Simulation summary

At the r²SCAN+rVV10 level, an unsupported 5-cation-layer ZrO<sub>2</sub> (101) slab cleaved from the tetragonal P42/nmc phase (indexed with a = 3.6 Å, b = 3.6 Å, c = 5.2 Å, coverage of 6 H<sub>2</sub>O per 45 Å² on each surface) (remark: not checked against measurements) shows a separation of cation layers 1 and 2 (layer 1 outermost, mean of the two faces) of 2.988 Å and a separation of cation layers 2 and 3 (layer 1 outermost, mean of the two faces) of 2.973 Å.